Computed values

r2SCAN gives Hf4AlPb [#97] a density of states N(E) averaged over approximately E_F ± 0.4 eV of 0.605 states/eV per atom and a largest normal-mode wavenumber at the simulation cell's Brillouin-zone center of 372.6 cm⁻¹.
r2SCAN predicts that Au5Ag [#10] has a density of states N(E) averaged over approximately E_F ± 0.4 eV of 0.275 states/eV per atom.
HSEsol gives InNiSb [#216] a density of states N(E) averaged over approximately E_F ± 0.4 eV of 0.319 states/eV per atom.
r²SCAN+rVV10 predicts that CuAgIn [#9] has a density of states N(E) averaged over approximately E_F ± 0.4 eV of 0.207 states/eV per atom.
PBEsol predicts that Gd2YAg2Al [#107] has a density of states N(E) averaged over approximately E_F ± 0.4 eV of 1.234 states/eV per atom, a spin polarization P close to the Fermi level of -30.98 %, an arithmetic mean of the Voigt and Reuss shear moduli of 27.95 GPa, an E_VRH of 73.74 GPa, a largest normal-mode wavenumber at the simulation cell's Brillouin-zone center of 247.4 cm⁻¹ and a largest single-site spin moment (m_max) of 7.095 μ_B.
PBEsol gives Sr4Mn4SnGe3 [I4mm] (remark: not the ground state) a density of states N(E) averaged over approximately E_F ± 0.4 eV of 0.858 states/eV per atom, a spin polarization P close to the Fermi level of -11.33 %, an arithmetic mean of the Voigt and Reuss shear moduli of 23.90 GPa, an E_VRH of 59.24 GPa, a largest normal-mode wavenumber at the simulation cell's Brillouin-zone center of 223.6 cm⁻¹ and a largest single-site spin moment (m_max) of 3.285 μ_B.
r2SCAN gives IrPtO4 [#65] (remark: doubtful: the cells may be in different spin or electronic states, so their differences needn't come from the stated change) a density of states N(E) averaged over approximately E_F ± 0.4 eV of 0.497 states/eV per atom and a largest normal-mode wavenumber at the simulation cell's Brillouin-zone center of 770.7 cm⁻¹.
OFR2 gives AuPd2 [#225] a density of states N(E) averaged over approximately E_F ± 0.4 eV of 1.756 states/eV per atom.
HSE06 predicts that LaY2AlN [#123] has a density of states N(E) averaged over approximately E_F ± 0.4 eV of 0.328 states/eV per atom.
SOGGA predicts that BaZnGe [#63] has a density of states N(E) averaged over approximately E_F ± 0.4 eV of 0.415 states/eV per atom.
r2SCAN gives Cd3HgSe4 [#221] a density of states N(E) averaged over approximately E_F ± 0.4 eV of 0.190 states/eV per atom and a largest normal-mode wavenumber at the simulation cell's Brillouin-zone center of 159.2 cm⁻¹.
PBEsol predicts that PtNiAgAl3 [P4mm] has a density of states N(E) averaged over approximately E_F ± 0.4 eV of 0.319 states/eV per atom.